Computed values

PET-OMat-S (machine-learned potential) gives tetragonal YRu2GeSi (space group I4mm, no. 107) (under biaxial strain of +1% in the (001) plane) a minimum optical phonon frequency ω_min at the Γ point (imaginary modes negative) of 121.4 1/cm. DFT-HSE06 predicts that L12 Pt3Ni (space group Pm-3m) (remark: doubtful) has a minimum optical phonon frequency ω_min at the Γ point (imaginary modes negative) of 116.7 1/cm. DFT-PBEsol gives Ta3AlC2 MAX phase (under uniaxial strain of +1.5% in the [1-100] direction, other dimensions fixed) a minimum optical phonon frequency ω_min at the Γ point (imaginary modes negative) of 48.75 1/cm. DFT-r2SCAN predicts that NiSi (space group P4/nmm) has a minimum optical phonon frequency ω_min at the Γ point (imaginary modes negative) of 195.7 1/cm. DFT-PBEsol gives monoclinic thallium lithium cadmium oxide (TlLiCd3O4) (space group Cm, no. 8) (in the unit cell of CsLiCd3O4) a minimum optical phonon frequency ω_min at the Γ point (imaginary modes negative) of -33.70 1/cm. PET-OMAD-S+D3(BJ) (machine-learned potential) predicts that tetragonal KLi2BN2 (space group I4/mmm, no. 139) has a minimum optical phonon frequency ω_min at the Γ point (imaginary modes negative) of 155.2 1/cm, a directionally averaged lattice thermal conductivity κ_L at room temperature of 6.814 W/(m K), a lattice thermal conductivity perpendicular to the c axis at room temperature of 7.653 W/(m K), a κ_L,c(300 K) of 5.135 W/(m K) and an orientation-averaged phonon thermal conductivity at room temperature for isotopically pure material of 6.914 W/(m K). DFT-PBEsol gives Cu2Ag5 (space group C2/m) a minimum optical phonon frequency ω_min at the Γ point (imaginary modes negative) of 76.12 1/cm. DFT-r2SCAN gives tetragonal intermetallic Fe5NiGa2 (space group I4/mmm, no. 139) (under biaxial strain of -3% in the (100) plane) a minimum optical phonon frequency ω_min at the Γ point (imaginary modes negative) of 107.9 1/cm. DFT-HSE06 gives Hf3C2P (space group P-3m1) a minimum optical phonon frequency ω_min at the Γ point (imaginary modes negative) of 102.9 1/cm. DFT-r2SCAN predicts that trigonal intermetallic Rh2In2Sn (space group P-3m1, no. 164) (under biaxial strain of -3% in the (0001) plane) has a minimum optical phonon frequency ω_min at the Γ point (imaginary modes negative) of 125.1 1/cm. DFT (LDA) gives r-BN (space group R3m) (-1% biaxial strain in the (0001) plane) a minimum optical phonon frequency ω_min at the Γ point (imaginary modes negative) of 715.5 1/cm. HSE03 gives BaNi (space group P63/mmc) a minimum optical phonon frequency ω_min at the Γ point (imaginary modes negative) of 52.97 1/cm.